Task: estimate the DFT (r2SCAN) result for rhombohedral AuRh2Sn4 [R-3m, no. 166].
Answer: bulk modulus K 113 GPa